{"formula": "tetragonal Nb6VFe", "sg": "No. 139", "xc": "r2SCAN meta-GGA", "mean spins with what they induce (V) [μB]": 1.14, "mean spins with what they induce (Fe) [μB]": 1.92}
{"formula": "Mo2CrB2", "sg": "Immm", "xc": "r2SCAN meta-GGA", "mean spins with what they induce (Cr) [μB]": 0.26}